compound; symmetry; method; remark; energy of formation [eV/atom]
CdSnO3 (cadmium metastannate); P21/m; DFT (LDA); doubtful: it includes the strain energy of another functional's geometry; -1.6
Au2CuTi; P4/mmm; DFT-PBEsol; -; -0.3